Q: What does r²SCAN+U give for PrFeGe2O7 in P21/c, No. 14?
A: The formation energy is -2.3 eV/atom.

Q: What does DFT-r2SCAN give for Sr7CuRu8F48 in P1, No. 1?
A: The formation energy is -2.7 eV/atom.

Task: estimate the DFT-r2SCAN result for KPd2Se3 in P-3m1, No. 164.
Answer: formation energy -0.7 eV/atom

Task: estimate the r²SCAN+rVV10 result for TlHoSe2 in R-3m, No. 166.
Answer: formation energy -1.6 eV/atom